DFT results

| crystal | symmetry | case | theory | remark | surface energy γ [J/m²] |
|---|---|---|---|---|---|
| W2MoTaN4 | P3m1, trigonal | (11-20) face, slab thickness = 4.3 Å | GGA-PBEsol | doubtful: it includes the strain energy of another functional's geometry | 2.99 |
| MnFe3B2 | Fmm2 | (110) surface, 3.5 Å film | DFT-LDA | - | 3.60 |
| cotunnite (lead dichloride) | Pnma, orthorhombic | (100) face, slab thickness = 15.1 Å | WC | doubtful: it includes the strain energy of another functional's geometry | 0.55 |
| TaNb3AsP3 | Cm, monoclinic | (010) face, slab thickness = 8.4 Å | PET-MAD-S 1.6 (machine-learned potential) | - | 2.65 |